Calculated properties

LiCdAlTe3 (C2221) / r2SCAN+rVV10 / compression modulus: 35 GPa
AlGa3N4 (Amm2) / HSE06 with spin-orbit coupling where it matters, at 300 K / hole density-of-states effective mass (HSE06): 1.15 m0
germanium disulphide (GeS2) (R-3m), (10-11) surface / r2SCAN+rVV10 / surface energy σ: 0.30 J/m2
hexagonal delafossite CuYO2 / r2SCAN+U / ⟨γ⟩_Wulff: 1.05 J/m2 / fractional area of the dominant set of symmetry-equivalent faces on the Wulff polyhedron: 59 % / Wulff shape flatness: 1 / elongation of the equilibrium crystal shape: 1.56 / sphericity (Wulff construction): 0.92 / formation energy E_f of 5 nm NPs: -2.544 eV atom⁻¹
SnZn3Li2S6 (P-42_1m) / r2SCAN / density: 3.49 g/cc / decomposition energy (negative if stable): 22 meV/atom / E_coh per atom: 3.39 eV atom⁻¹
dirubidium chromate (Rb2CrO4) (Fddd) / r2SCAN+U / net magnetization: 0.00 μ_B/atom
Zr2NiAl3 (R-3m), (0001) surface / learned potential, on a structure that it relaxed and DFT didn't / adsorption energy of CO predicted by a machine-learned interatomic potential on its own optimized structure, with no DFT optimization: -2.98 eV
HfMgNd2O6 (P2_1/c) / r2SCAN / ε_inf: 4.22 / minimum optical phonon frequency at q = 0: 80 cm-1 / highest Γ-point phonon frequency including LO–TO splitting: 693 cm-1
CaSnP2O8 (C2/m), (101) surface / r2SCAN / surface energy σ: 0.77 J/m2
SrCaS2O8 (Pmmn) / r2SCAN+U, scaled to measurement / r²SCAN+U emission energy E_em of Mn²⁺: 2.56 eV
SbP4O12 (P-1) / r2SCAN+rVV10 / net magnetization: 0.00 μ_B/atom
MoBi6O9Cl6 (C2/m), gap: HSE06, wavelength: 589, thickness: 500 / HSE06 (with r2SCAN's spin-orbit coupling added) / computed band gap with SOC: 3.14 eV / computed direct–fundamental bandgap difference ΔE_g with spin-orbit coupling (SOC): 0.19 eV
Ni18Ge7Si2 (P-6m2), C_i / r2SCAN / binding energy (BE) of one additional C atom: -2.89 eV / lattice volume expansion due to a single carbon interstitial: 7.0 Å3 / change in total cell magnetisation on addition of one carbon atom: 0.00 Bohr magnetons
Zr3MgN (Pm-3m) / r2SCAN / net magnetization: 0.00 μ_B/atom
Bi5Y3O8I8 (Cmm2) / r2SCAN+rVV10 / computed bandgap energy: 2.64 eV
tetraarsenic trisulfide (As4S3) (P2_1/m) / an optimally tuned hybrid (PBE-based) / optimally tuned short-range exact-exchange fraction: 31.3 % / ⟨r²⟩ − ⟨r⟩² of the Wannier function used for tuning: 4.33 Å²
Ta2AlO6 (P4_2/mnm) / r2SCAN / average volume per atom: 10.7 A^3/atom
Ni20Mg3B6 (Fm-3m) / r2SCAN / net magnetization: 0.00 μ_B/atom
SrIF (R-3m) / vdW-DF-cx / density: 4.46 g/cc / decomposition energy (negative if stable): 138 meV/atom
Zn5InGaO8 (P2/m) / HSE06 / computed bandgap energy: 2.76 eV
Cs6Li5AlAs2Te2Se2 (Pccm) / r2SCAN+rVV10 / modulus of elasticity in shear: 13 GPa / Young's modulus E: 32 GPa
Co4GeP3 (P2_1/m) / r2SCAN / decomposition energy (negative if stable): 5 meV/atom / Fermi-level density of states: 0.32 per eV per atom
PtGeSe (P213) / DD-r2SCANH with spin-orbit coupling / E_g^dir − E_g (DD-r2SCANH): 0.47 eV
PbFe5H7S12O48 (P1) / r2SCAN+U+rVV10 / average volume per atom: 12.2 A^3/atom
MgSnO2(OH)2 (C2/m) / the RPA on parting layers (on PBEsol's orbitals, with r2SCAN+rVV10's spacing and relaxation) / E_exf (RPA): 51.5 meV/Å²
Ga4BeCuIr6 (P4mm) / r2SCAN / net magnetization: 0.00 μ_B/atom
Os2Re2ZrY (C2/m) / r2SCAN / net magnetization: 0.00 μ_B/atom
NaFeCO6Se (R3), (0001) surface / r2SCAN+U (remark: may be polar) / surface energy σ: 0.36 J/m2
Co3Si (Pmmm), (011) surface / r2SCAN / surface energy σ: 2.50 J/m2
Ga4Ru3Mn (R-3m) / r2SCAN / modulus of elasticity in shear: 85 GPa / Young's modulus E: 223 GPa
BiKRb2O3 (P2_13), (221) surface / r2SCAN / surface energy σ: 0.32 J/m2
Hf6C5As2 (P-3m1), (0001) surface / r2SCAN+rVV10 / surface energy σ: 0.29 J/m2